First-principles data

## Sr₃SnTe₄ in Pm-3m, No. 221
DFT (r2SCAN) results
remark: doubtful: the cell and its end members may not have kept one structure
E_mix (ref. SnTe and SrTe, both Fm-3m): 30.02 meV atom⁻¹

## SrSnTe₂ in P4/mmm, No. 123
DFT (LDA) results
remark: doubtful: the cell and its end members may not have kept one structure
E_mix (ref. SnTe and SrTe, both Fm-3m): 43.87 meV atom⁻¹